Simulation summary

The (0001) surface of Ca3Ni7Be2 (R-3m) was studied in RPBE, where its RPBE energy barrier for dissociative chemisorption of N2(g) equals 0.62 eV, its dissociation barrier of adsorbed N2 (RPBE) equals 1.71 eV, its ETS for N2 dissociation in RPBE equals 0.62 eV and its ΔE_ads of undissociated N2 at the RPBE level equals -1.09 eV.
The (111) surface of L12 ScIr3 (Pm-3m) was studied in RPBE, where its RPBE energy barrier for dissociative chemisorption of N2(g) equals 0.72 eV, its dissociation barrier of adsorbed N2 (RPBE) equals 0.98 eV, its ETS for N2 dissociation in RPBE equals 0.72 eV, its ΔE_ads of undissociated N2 at the RPBE level equals -0.26 eV and its RPBE dissociative adsorption energy of N2 (adjacent fragments) equals 0.23 eV.
Within RPBE, the (112) surface of Ir3Zn (I4/mmm) is found to have a RPBE energy barrier for dissociative chemisorption of N2(g) of 2.47 eV, a dissociation barrier of adsorbed N2 (RPBE) of 2.70 eV, an ETS for N2 dissociation in RPBE of 2.47 eV, a ΔE_ads of undissociated N2 at the RPBE level of -0.23 eV and a RPBE dissociative adsorption energy of N2 (adjacent fragments) of 1.24 eV.
Within RPBE, the (001) surface of Ca2AgGa (Amm2) (remark: on the second side of (001), nearest to Ga) is found to have a RPBE energy barrier for dissociative chemisorption of N2(g) of 1.14 eV, a dissociation barrier of adsorbed N2 (RPBE) of 1.29 eV, an ETS for N2 dissociation in RPBE of 1.14 eV and a RPBE dissociative adsorption energy of N2 (adjacent fragments) of 0.12 eV.
Within RPBE, the (101) surface of ScNiSi (Pnma) is found to have a RPBE energy barrier for dissociative chemisorption of N2(g) of 1.04 eV, a dissociation barrier of adsorbed N2 (RPBE) of 1.37 eV, an ETS for N2 dissociation in RPBE of 1.04 eV, a ΔE_ads of undissociated N2 at the RPBE level of -0.33 eV and a RPBE dissociative adsorption energy of N2 (adjacent fragments) of -0.71 eV.
The (001) surface of NdIr2Si2 (I4/mmm) was studied in RPBE, where its RPBE energy barrier for dissociative chemisorption of N2(g) equals 0.85 eV, its dissociation barrier of adsorbed N2 (RPBE) equals 0.97 eV, its ETS for N2 dissociation in RPBE equals 0.85 eV, its ΔE_ads of undissociated N2 at the RPBE level equals -0.12 eV and its RPBE dissociative adsorption energy of N2 (adjacent fragments) equals -2.04 eV.
The (010) surface of SrPtAl2 (Cmcm) was studied in RPBE (remark: on (010), nearest to Al), where its RPBE energy barrier for dissociative chemisorption of N2(g) equals 1.29 eV, its dissociation barrier of adsorbed N2 (RPBE) equals 1.48 eV, its ETS for N2 dissociation in RPBE equals 1.29 eV and its RPBE dissociative adsorption energy of N2 (adjacent fragments) equals 0.45 eV.
The (001) surface of LiCaRu4P4 (Cmmm) was studied in RPBE, where its RPBE energy barrier for dissociative chemisorption of N2(g) equals 1.03 eV, its dissociation barrier of adsorbed N2 (RPBE) equals 1.28 eV, its ETS for N2 dissociation in RPBE equals 1.03 eV, its ΔE_ads of undissociated N2 at the RPBE level equals -0.25 eV and its RPBE dissociative adsorption energy of N2 (adjacent fragments) equals -0.57 eV.
Within RPBE, the (11-21) surface of ZrOsP (P-62m) (remark: on the ZrP side of (11−21), nearest to Zr) is found to have a RPBE energy barrier for dissociative chemisorption of N2(g) of 0.66 eV.
The (111) surface of LaNiC2 (Amm2) was studied in RPBE (remark: on the Ni side of (111), nearest to C and Ni), where its RPBE energy barrier for dissociative chemisorption of N2(g) equals 1.55 eV, its dissociation barrier of adsorbed N2 (RPBE) equals 2.14 eV, its ETS for N2 dissociation in RPBE equals 1.55 eV and its RPBE dissociative adsorption energy of N2 (adjacent fragments) equals -0.25 eV.
Within RPBE, the (11-21) surface of LaRhIn (P-62m) (remark: on the LaRh side of (11−21), nearest to Rh) is found to have a RPBE energy barrier for dissociative chemisorption of N2(g) of 1.21 eV, an ETS for N2 dissociation in RPBE of 1.21 eV and a RPBE dissociative adsorption energy of N2 (adjacent fragments) of -0.02 eV.
Within RPBE, the (112) surface of LaGeSi (I4_1md) (remark: on the Si side of (112), nearest to Si) is found to have a RPBE energy barrier for dissociative chemisorption of N2(g) of 1.21 eV.
Within RPBE, the (11-1) surface of CaLaIr2P (C2) is found to have a RPBE energy barrier for dissociative chemisorption of N2(g) of 0.21 eV, a dissociation barrier of adsorbed N2 (RPBE) of 1.20 eV, an ETS for N2 dissociation in RPBE of 0.21 eV, a ΔE_ads of undissociated N2 at the RPBE level of -0.99 eV and a RPBE dissociative adsorption energy of N2 (adjacent fragments) of -0.31 eV.
The (001) surface of Ca2SmNi2 (C2/m) was studied in RPBE (remark: on (001), nearest to Ca), where its RPBE energy barrier for dissociative chemisorption of N2(g) equals 0.02 eV.
Within RPBE, the (11-21) surface of ScOsSi (P-62m) is found to have a RPBE energy barrier for dissociative chemisorption of N2(g) of 0.44 eV, a dissociation barrier of adsorbed N2 (RPBE) of 0.85 eV, an ETS for N2 dissociation in RPBE of 0.44 eV and a ΔE_ads of undissociated N2 at the RPBE level of -0.42 eV.
Within RPBE, the (010) surface of Th2Ru2Pb (Cmmm) (remark: on the Th side of (010), nearest to Ru) is found to have a RPBE energy barrier for dissociative chemisorption of N2(g) of 1.08 eV, an ETS for N2 dissociation in RPBE of 1.08 eV and a RPBE dissociative adsorption energy of N2 (adjacent fragments) of -0.55 eV.